SCAN predicts that rhombohedral Li2IrOsO6 [#148] (under biaxial strain of -3% in the (0001) plane) has a near-Fermi-level density of states (DOS, window half-width ≈ 0.2 eV) of 0.430 states/eV per atom.